DFT results

Calculations on an O atom (bonded to 1 In and 3 Zn at 1.88 to 2.15 Å) in amorphous In-Zn oxide (In:Zn = 1:5) (defect-free, quenched sample 6) with LAK on r2SCAN geometries (remark: such values missed their lab check; a learned potential made the glass) yield a quadrupole coupling C_Q of ¹⁷O of 2.10 MHz.

Calculations on an O atom (bonded to 2 In and 2 Zn at 1.96 to 2.15 Å) in indium zinc oxide (amorphous, 1 In per 2 Zn) (sample 4, generated by quenching, no defect introduced) with r2SCAN with semicore states (remark: such values missed their lab check; a learned potential made the glass) yield a quadrupole coupling C_Q of ¹⁷O of -2.02 MHz.

Calculations on an O atom (bonded to 3 In; 3.93 Å from the defect) at an O vacancy (charge 0; the missing O was bonded to 3 In; nearest metals In at 1.5 Å, In at 2.3 Å, In at 2.8 Å, In at 3.8 Å and In at 3.9 Å) in amorphous indium gallium zinc oxide with an atomic ratio of In:Ga:Zn = 4:1:1 with DFT-r2SCAN (remark: such values missed their lab check; a learned potential made the glass; includes a lasting rearrangement of the glass) yield a quadrupole coupling C_Q of ¹⁷O of 5.52 MHz and a field-gradient asymmetry η of 0.37.

Calculations on an O atom (bonded to 3 In at 2.04 to 2.10 Å) in amorphous indium gallium zinc oxide with an atomic ratio of In:Ga:Zn = 3:2:1 (sample 5, generated by quenching, no defect introduced) with r2SCAN with semicore states (remark: such values missed their lab check; a learned potential made the glass) yield a quadrupole coupling C_Q of ¹⁷O of 5.27 MHz.

Calculations on an O atom (bonded to 2 In and 2 Zn; 3.52 Å from the defect) at an O vacancy holding one H (charge -1; as H on metal; the missing O was bonded to 2 In and 1 Zn; nearest metals In at 1.4 Å, In at 2.0 Å, Zn at 3.1 Å, Zn at 3.2 Å and In at 3.7 Å) in indium zinc oxide (amorphous, 2 In per 1 Zn) with HSE06 on r2SCAN geometries (remark: such values missed their lab check; a learned potential made the glass; metals trap two of the electrons, and in HSE06 such forms are almost never as stable as charge +1; includes a lasting rearrangement of the glass; the sign means little, as η is near 1) yield a quadrupole coupling C_Q of ¹⁷O of 2.10 MHz.

With DFT-r2SCAN, we obtain for an O atom (bonded to 2 In and 2 Zn; 3.11 Å from the defect) at an O vacancy holding two H (charge +2; as one H on metal and a hydroxyl; the missing O was bonded to 1 In and 3 Zn; nearest metals In at 1.9 Å, Zn at 2.2 Å, Zn at 2.2 Å, Zn at 2.3 Å and In at 3.3 Å) in indium zinc oxide (amorphous, 1 In per 3 Zn) (remark: such values missed their lab check; a learned potential made the glass) a quadrupole coupling C_Q of ¹⁷O of -2.76 MHz and a field-gradient asymmetry η of 0.82.

Calculations on an O atom (bonded to 4 In at 2.08 to 2.40 Å) in amorphous In-Ga oxide (In:Ga = 3:1) (defect-free, quenched sample 7) with r2SCAN with semicore states (remark: such values missed their lab check; a learned potential made the glass) yield a quadrupole coupling C_Q of ¹⁷O of 2.49 MHz.

With HSE06 on r2SCAN geometries, we obtain for an O atom (bonded to 1 In and 2 Zn; 2.72 Å from the defect) at an O vacancy (charge +2; the missing O was bonded to 2 Ga and 2 Zn; nearest metals Ga at 1.9 Å, Zn at 2.4 Å, Ga at 2.4 Å, Zn at 2.5 Å and Zn at 3.6 Å) in amorphous indium gallium zinc oxide with an atomic ratio of In:Ga:Zn = 2:1:3 (remark: such values missed their lab check; a learned potential made the glass; includes a lasting rearrangement of the glass) a quadrupole coupling C_Q of ¹⁷O of 4.72 MHz.